Computed values

Q: What does r²SCAN on HSE06 geometries give for a Si_{Hf}-Nb_{Hf} pair in m-HfO2 (charge 0, spin 1/2, about C1 symmetry, nucleus: O with 2 Hf at 2.04 to 2.10 Å and 1 Nb at 2.07 Å, 2.07 Å from the atom with the most spin)?
A: The ¹⁷O quadrupolar coupling constant CQ is -1.36 MHz and the Voronoi spin population of the atom is 0.032 electrons.